First-principles data

crystal; symmetry; theory; average volume per atom [Å³/atom]
ZrMoC2; R-3m; DFT (PBE); 11.5